Computed values

| Compound | Space group | Theory | Remark | Mixing energy relative to TiB2 and TiGa2 in the P6/mmm structure [meV atom⁻¹] |
|---|---|---|---|---|
| orthorhombic Ga3Ti2B | Imm2 | r²SCAN+D3(BJ) | doubtful: the cell and its end members may not have kept one structure | 307.2 |
| orthorhombic GaTi2B3 | Imm2 | PBEsol | doubtful: the cell and its end members may not have kept one structure | 319.6 |
| hexagonal GaTiB | P-6m2 | AM05 | doubtful: it includes the strain energy of another functional's geometry | 414.5 |